With rev-vdW-DF2, we obtain for the band of the bend of OH bonded to Hf and Si (mixed with the bend of OH bonded to Si; one mode per cell) at the reacting site after the step Hf-O-H* + AlMe3 → Hf-O-AlMe2* + CH4 (earlier: HfCl4 binds at O-H and loses Cl as HCl, then H2O replaces the grafted group's Cl with OH, releasing HCl (three times)) on α-cristobalite SiO2(101) with 4.9 single silanols per nm² (1.6 nm² cell) (remark: not checked against measurements; the product may have lower forms) an IR band intensity per simulation cell (electric field along the surface normal) of 140 km/mol.